Computed values

crystal, space group, functional, onset of direct absorption at 1 per μm [eV], calculated onset above band gap [eV], onset of direct absorption at 10 per μm [eV], direct absorption at 589 nm [per μm], efficiency of an ideal solar cell 0.5 μm thick by direct absorption [%]
CsNaPbCl6, P312, r2SCAN+rVV10 shifted to the HSE06 gap, 3.22, 0.14, 3.46, 0.00, 2.7
RhGdSr3O6, "R-3c, #167", r2SCAN shifted to the HSE06 gap, 4.07, 0.17, 4.35, 0.00, 0.0
SrLi2Se2, "P-3m1, #164", r2SCAN shifted to the HSE06 gap, 4.12, 0.30, 4.33, 0.00, 0.0
CSO3ClF3, "P2_1/c, #14", r2SCAN+rVV10 shifted to the HSE06 gap, 6.64, 0.03, 7.40, 0.00, 0.0
V2ZnCl6, "C2/m, #12", r2SCAN+U+rVV10 shifted to the HSE06 gap, 4.21, 0.29, 5.35, 0.00, 0.0
GdO2H2Cl, "P2_1/m, #11", r2SCAN shifted to the HSE06 gap, 6.46, 0.09, 6.80, 0.00, 0.0
RbFeC2O6, "R-3, #148", r2SCAN+U shifted to the HSE06 gap, 3.63, 0.10, 3.75, 0.00, 0.7
RbGdSe2O8, "C2/m, #12", r2SCAN shifted to the HSE06 gap, 6.44, 0.35, 7.03, 0.00, 0.0
CeYO2Br2, P4mm, r2SCAN+rVV10 shifted to the HSE06 gap, 4.45, 0.94, 7.26, 0.00, 0.2
gillardite (Cu3NiO6H6Cl2), -, r2SCAN+U shifted to the HSE06 gap, 3.89, 0.08, 4.23, 0.00, 0.1
SrPtH2Cl8, P-1, r2SCAN+rVV10 shifted to the HSE06 gap, 3.31, 0.27, 3.97, 0.00, 2.1
AlAsS4, P222, r2SCAN+rVV10 shifted to the HSE06 gap, 3.21, 0.24, 3.71, 0.00, 2.6